Calculated properties

We ran PET-OMat-S (machine-learned potential) on tetragonal AgIn4 (space group No. 88) and found that its bulk modulus is 37 GPa.
We ran HSE06 hybrid DFT on orthorhombic Ni3Cu3Ga2 (space group No. 47) and found that its bulk modulus is 159 GPa.